Computed values

PBE run on Sn3PbO4, sheet (remark: doubtful) finished: E_vac − E_VBM = 5.4 eV
PW91 run on H₂MnO₂, 2D sheet, -1% biaxial strain in its plane finished: E_vac − E_VBM = 2.0 eV
PBEsol run on ScBiTa2O4S4, sheet (remark: doubtful) finished: E_vac − E_VBM = 5.4 eV
r2SCAN run on ZrPtS2Se2, sheet, +0.75% biaxial strain in its plane (remark: doubtful) finished: E_vac − E_VBM = 5.8 eV
HSE06@PBE run on BiSbSTe2, sheet (remark: doubtful) finished: E_vac − E_VBM = 5.2 eV
HSE06@PBE run on Ga₂SeS, 2D sheet (remark: doubtful) finished: E_vac − E_VBM = 6.7 eV
rev-vdW-DF2 run on SiP, sheet, on the lattice of GeP finished: E_vac − E_VBM = 5.9 eV
HSE06 run on Y₂Te₂S, 2D sheet finished: E_vac − E_VBM = 6.2 eV
PBE run on Tl₂Ga₂SSe₃, 2D sheet (remark: doubtful) finished: E_vac − E_VBM = 6.3 eV
LAK run on PtSe₂, 2D sheet finished: E_vac − E_VBM = 6.0 eV
HSE06@PBE run on MoS₂, 2D sheet finished: E_vac − E_VBM = 6.0 eV
PBE run on PbSe, sheet, +2.4% biaxial strain in its plane finished: E_vac − E_VBM = 4.6 eV
PBE run on Ba₅SnO₆, 2D sheet (remark: doubtful) finished: E_vac − E_VBM = 1.5 eV
PBEsol run on PtZrSe₄, 2D sheet finished: E_vac − E_VBM = 5.0 eV
LDA run on MoSe₂, 2D sheet, +1.5% biaxial strain in its plane finished: E_vac − E_VBM = 5.7 eV
r2SCAN+rVV10 run on ZrNBr, 2D sheet, +1% biaxial strain in its plane finished: E_vac − E_VBM = 6.7 eV
HSE06 run on SnO, 2D sheet finished: E_vac − E_VBM = 6.1 eV
PBE run on CrCl₃, 2D sheet finished: E_vac − E_VBM = 6.5 eV
PBEsol run on Ge₂SSe, 2D sheet, -2% biaxial strain in its plane finished: E_vac − E_VBM = 4.1 eV
HSEsol run on Sc₂Sb₄Te₉, 2D sheet finished: E_vac − E_VBM = 5.3 eV
LDA run on Ga4Te2SeS, sheet (remark: doubtful) finished: E_vac − E_VBM = 5.7 eV
HSE06 run on HfZrN₂Br₂, 2D sheet, +6% uniaxial strain in its plane, at right angles to a shortest lattice vector finished: E_vac − E_VBM = 6.9 eV
PBE run on Ga₃Se₂S, 2D sheet, +3% biaxial strain in its plane finished: E_vac − E_VBM = 5.8 eV
HSEsol run on HfO₂, 2D sheet, -1.2% biaxial strain in its plane finished: E_vac − E_VBM = 9.2 eV
r2SCAN run on Sb2Te3, sheet, -3% biaxial strain in its plane finished: E_vac − E_VBM = 4.6 eV
r2SCAN run on SnPtSe₄, 2D sheet, -1.2% uniaxial strain in its plane, at right angles to a shortest lattice vector finished: E_vac − E_VBM = 5.8 eV
LDA run on MoS₃, 2D sheet finished: E_vac − E_VBM = 6.3 eV
PBEsol run on BiAsSeTe₂, 2D sheet, on the lattice of BiSbSeTe2 finished: E_vac − E_VBM = 5.2 eV
r2SCAN run on Sn₃PbS₂Se₂, 2D sheet (remark: doubtful) finished: E_vac − E_VBM = 4.6 eV
r2SCAN run on Na2H6SnO6, sheet finished: E_vac − E_VBM = 6.3 eV
PBEsol run on SnGeS2Se2, sheet (remark: doubtful) finished: E_vac − E_VBM = 5.8 eV
PBE run on PbSnO₂, 2D sheet, +0.5% uniaxial strain in its plane, at right angles to a shortest lattice vector finished: E_vac − E_VBM = 4.6 eV